First-principles data

| Crystal | Space group | System | Functional | Result |
|---|---|---|---|---|
| HfB2O5 | P21/c | at 300 K | r2SCAN | lattice thermal conductivity 13 W/(m K); isotopically pure lattice thermal conductivity 13 W/(m K); lattice thermal conductivity in 100 nm grains 6.1 W/(m K); lattice thermal diffusivity 4.8 mm²/s; isochoric heat capacity 2.68 MJ/(m³ K); heat capacity weighted anharmonic linewidth percent of frequency 0.88 |
| GaIn3O6 | #148 | at 300 kelvin | r2SCAN | lattice thermal conductivity (a) 12 W/(m K); lattice thermal conductivity (b) 12 W/(m K); lattice thermal conductivity (c) 10 W/(m K) |
| CaMnO2 | Pmmn | at 300 K | r²SCAN+U | lattice thermal conductivity 4.7 W/(m K); isotopically pure lattice thermal conductivity 4.7 W/(m K); lattice thermal conductivity in 100 nm grains 3.3 W/(m K); lattice thermal diffusivity 1.6 mm²/s; isochoric heat capacity 2.86 MJ/(m³ K); heat capacity weighted anharmonic linewidth percent of frequency 6.1 |
| Co2Na7O6Rb | #12 | at 300 kelvin | r²SCAN+U | lattice thermal conductivity 1.4 W/(m K); isotopically pure lattice thermal conductivity 1.4 W/(m K); lattice thermal conductivity in 100 nm grains 1.3 W/(m K); lattice thermal diffusivity 0.62 mm²/s; isochoric heat capacity 2.30 MJ/(m³ K); heat capacity weighted anharmonic linewidth percent of frequency 6.7 |
| Li2FeSiO4 | Pmn21 | at 300 K | r²SCAN+U | lattice thermal conductivity (a) 14 W/(m K); lattice thermal conductivity (b) 7.1 W/(m K); lattice thermal conductivity (c) 8.7 W/(m K) |
| SrAl2C2 | P-3m1 | at 600 K | r2SCAN | lattice thermal conductivity 9.0 W/(m K); isotopically pure lattice thermal conductivity 9.1 W/(m K); lattice thermal conductivity in 100 nm grains 6.1 W/(m K); lattice thermal diffusivity 3.3 mm²/s; isochoric heat capacity 2.71 MJ/(m³ K); heat capacity weighted anharmonic linewidth percent of frequency 2.1 |
| Al2BeS4 | #121 | at 600 kelvin | r2SCAN | lattice thermal conductivity (a) 12 W/(m K); lattice thermal conductivity (b) 12 W/(m K); lattice thermal conductivity (c) 12 W/(m K) |
| α-FeO4S | - | at 600 kelvin | r²SCAN+U | lattice thermal conductivity 2.8 W/(m K); isotopically pure lattice thermal conductivity 2.9 W/(m K); lattice thermal conductivity in 100 nm grains 2.5 W/(m K); lattice thermal diffusivity 0.93 mm²/s; isochoric heat capacity 3.06 MJ/(m³ K); heat capacity weighted anharmonic linewidth percent of frequency 4.5 |
| CsS8Sc5 | #12 | at 600 kelvin | r2SCAN | lattice thermal conductivity 1.5 W/(m K); isotopically pure lattice thermal conductivity 1.5 W/(m K); lattice thermal conductivity in 100 nm grains 1.3 W/(m K); lattice thermal diffusivity 0.85 mm²/s; isochoric heat capacity 1.74 MJ/(m³ K); heat capacity weighted anharmonic linewidth percent of frequency 4.3 |
| AgBiO2 | #11 | at 300 kelvin | r²SCAN+rVV10 | lattice thermal conductivity 4.7 W/(m K); isotopically pure lattice thermal conductivity 4.7 W/(m K); lattice thermal conductivity in 100 nm grains 3.2 W/(m K); lattice thermal diffusivity 2.3 mm²/s; isochoric heat capacity 2.05 MJ/(m³ K); heat capacity weighted anharmonic linewidth percent of frequency 3.3 |
| As2MnSr2 | #72 | at 600 kelvin | r²SCAN+rVV10 | lattice thermal conductivity (a) 1.3 W/(m K); lattice thermal conductivity (b) 1.2 W/(m K); lattice thermal conductivity (c) 1.9 W/(m K) |
| Hf2N2S | #71 | at 300 kelvin | r2SCAN | lattice thermal conductivity (a) 20 W/(m K); lattice thermal conductivity (b) 18 W/(m K); lattice thermal conductivity (c) 8.7 W/(m K) |
| Ca2Ge3O8 | C2/m | at 600 K | r2SCAN | lattice thermal conductivity (a) 3.6 W/(m K); lattice thermal conductivity (b) 3.4 W/(m K); lattice thermal conductivity (c) 5.0 W/(m K) |
| Mg2NF | I41/amd | at 600 K | r2SCAN | lattice thermal conductivity 6.6 W/(m K); isotopically pure lattice thermal conductivity 6.7 W/(m K); lattice thermal conductivity in 100 nm grains 4.6 W/(m K); lattice thermal diffusivity 1.9 mm²/s; isochoric heat capacity 3.53 MJ/(m³ K); heat capacity weighted anharmonic linewidth percent of frequency 5.3 |
| CrO24P6Sb3 | #146 | at 300 kelvin | r²SCAN+U | lattice thermal conductivity 1.9 W/(m K); isotopically pure lattice thermal conductivity 1.9 W/(m K); lattice thermal conductivity in 100 nm grains 1.6 W/(m K); lattice thermal diffusivity 0.95 mm²/s; isochoric heat capacity 2.02 MJ/(m³ K); heat capacity weighted anharmonic linewidth percent of frequency 2.2 |
| S6V5 | #163 | at 300 kelvin | r2SCAN | lattice thermal conductivity (a) 8.8 W/(m K); lattice thermal conductivity (b) 8.8 W/(m K); lattice thermal conductivity (c) 12 W/(m K) |